First-principles data

Calculations on orthorhombic AlIn2N4Sc (space group Amm2, No. 38) (at p = 12 GPa) with hybrid DFT (HSE06) yield a computed minimum direct band gap of 2.675 eV.